{"formula": "CaYCu₂Ga₄", "sg": "Amm2, no. 38", "xc": "HSEsol", "calculated band gap [eV]": 0.00}
{"formula": "Ba5CaMg4", "sg": "P4/mmm", "case": "(101) surface, 4.2 Å film", "xc": "DFT-LDA", "calculated band gap [eV]": 0.00}
{"formula": "Ga₃B₂NP₄", "sg": "R3m, no. 160", "xc": "DFT (PBEsol)", "calculated band gap [eV]": 0.00}
{"formula": "CaOBr", "sg": "C2/m, no. 12", "case": "nanosheet, 1-layer slab", "xc": "HSE06+D3", "calculated band gap [eV]": 4.83}
{"formula": "Fe10CoNi", "sg": "P-1", "xc": "PBEsol+DMFT", "calculated band gap [eV]": 0.00}
{"formula": "Sc₅AuCu₄(110) surface", "sg": "P4/mmm, no. 123", "case": "film 9.2 angstroms in thickness", "xc": "HSE06 hybrid DFT", "calculated band gap [eV]": 0.00}
{"formula": "Nb₃MoAs₆", "sg": "Cm, no. 8", "xc": "HSE06 hybrid DFT", "calculated band gap [eV]": 0.00}
{"formula": "IrGaGe₂", "sg": "Cmcm, no. 63", "xc": "HSEsol", "calculated band gap [eV]": 0.00}
{"formula": "W₄Mo₂C₃(010) surface", "sg": "Cm, no. 8", "case": "film 9.0 angstroms in thickness", "xc": "DFT (PBEsol)", "calculated band gap [eV]": 0.00}
{"formula": "LiZrCuAu₃", "sg": "R3m, no. 160", "xc": "DFT-LDA", "calculated band gap [eV]": 0.00}
{"formula": "TiSiC₂(11-20) surface", "sg": "R3m, no. 160", "case": "film 7.9 angstroms in thickness", "xc": "HSE06 hybrid DFT", "remark": "doubtful: the cells may differ in a second way, such as a distortion that only some of them made, so their differences needn't come from the stated change", "calculated band gap [eV]": 0.73}
{"formula": "Mg2Pd4AuBi", "sg": "R-3m", "case": "(11-20) surface, 4.5 Å film", "xc": "HSE06 hybrid DFT", "calculated band gap [eV]": 0.00}